First-principles data

CsPo (space group Pbam, #55) was studied in HSE06, where its length of lattice vector a equals 6.338 Å, its unit cell dimension b equals 11.90 Å, its c equals 5.218 Å, its density equals 5.769 g/cc, its average distance from each atom to its closest neighbor equals 3.440 Å and its shortest Po–neighbor distance in the first coordination shell equals 2.980 Å.

Within PBEsol, Pd3Ni3V2 (space group Fmmm, #69) (fixed V2Pd3Au3 cell) is found to have a calculated E_g of 0.00 eV.